Simulation summary

With mTASK, we obtain for barium yttrium tantalate (Ba2YTaO6) in C2/m (remark: doubtful) a me* of 0.70 m_0.

Calculations on Si3Ge2Sn in Imm2 with AM05 (remark: doubtful: the gap is so narrow that the bands may be inverted) yield a me* of 0.26 m_0.

With DFT (PBEsol), we obtain for Na3VS2Se2 in Cmm2 a me* of 2.84 m_0.

With DFT (PBEsol), we obtain for AuAlSe2 in I-42d (remark: doubtful: the gap is so narrow that the bands may be inverted) a me* of 0.05 m_0.

With optPBE-vdW, we obtain for ordered Ga0.2Sc0.8N in I-4 a me* of 1.85 m_0.

Calculations on Rb2TaSBr5 in I4mm with TASK (remark: doubtful) yield a me* of 1.66 m_0.

Calculations on HfSn3S4Se4 in P3m1 with HSE06+D3(BJ) yield a me* of 0.41 m_0.

With AM05, we obtain for BaSiClF5 in I4mm a me* of 0.53 m_0.

With vdW-DF3-opt1, we obtain for Bi2InSbTe6 in Cm (remark: doubtful: the gap is so narrow that the bands may be inverted) a me* of 0.20 m_0.

Calculations on ordered AlAs0.4P0.6 in R3m with SG4 yield a me* of 0.31 m_0.

Calculations on Li6As2O6SeS in R3 with DFT (r2SCAN) yield a me* of 1.12 m_0.

Calculations on ordered Mg0.5Hg0.5S in P-4m2 with DFT (PBEsol) yield a me* of 0.14 m_0.

With rVV10, we obtain for Sb2OSe2 in C2/m a me* of 0.26 m_0.

Calculations on SrGaAlTe4 in P4/nbm with PBEsol+D3 yield a me* of 0.16 m_0.

With DFT (r2SCAN), we obtain for Sr3Sc2O6 in I4/mmm a me* of 1.32 m_0.

Calculations on KCdSbBrCl5 in P1 with DFT (PBEsol) (remark: doubtful) yield a me* of 1.00 m_0.

Calculations on MgZrIrIn in F-43m with hybrid DFT (HSE06) yield a me* of 0.92 m_0.

Calculations on MgBeZn2S4 in P3m1 with PBEsol+U yield a me* of 0.24 m_0.

With WC, we obtain for ZrAuGa in F-43m a me* of 0.37 m_0.

Calculations on SrAg2Se2 in I4/mmm with BLYP yield a me* of 0.08 m_0.

Calculations on LuAu2GaS4 in I-4 with MVS yield a me* of 0.27 m_0.

With DFT (r2SCAN), we obtain for HgMgC4N4S4 in I-4 a me* of 2.03 m_0.

Calculations on RbCsTe in P4/nmm with DFT (r2SCAN) yield a me* of 0.31 m_0.

Calculations on MgCdZn3SSe4 in Cm with DFT (LDA) yield a me* of 0.11 m_0.